* amorphous indium-zinc oxide (1:3 In:Zn), O atom (of a hydroxyl; neighbours Zn at 2.00 Å (which has 3 O), Zn at 2.02 Å (5 O), In at 2.16 Å (6 O); H at 1.010 Å; 1.01 Å from the defect) at interstitial H (charge -1; as a hydroxyl; nearest metals Zn at 2.3 Å, Zn at 2.4 Å, In at 2.7 Å, Zn at 2.7 Å and Zn at 2.8 Å): DFT-r2SCAN (remark: such values missed their lab check; a learned potential made the glass; it may ionize in a larger cell; metals trap two of the electrons, and in HSE06 such forms are almost never as stable as charge +1) ¹⁷O QCC (C_Q) -3.81 MHz, EFG tensor asymmetry 0.58
* a-Al2O3 slab with 7.2 surface OH per nm², reaction O-H* + MoO2Cl2 → O-MoO2Cl* + HCl at a full inhibitor layer of methanethiol (bound by MeSH + OH* → CH3S* + H2O; 4.5 per nm²), surface cell area 1.11 nm², p = 10 Pa: transition-state theory on optB88-vdW//r2SCAN+rVV10 (remark: not checked against measurements; one patch of a glass that a learned potential made; the slab has a lower form; with estimated vibrations) log10[k(400 °C)/s⁻¹] for the adsorbed precursor state reacting 2.5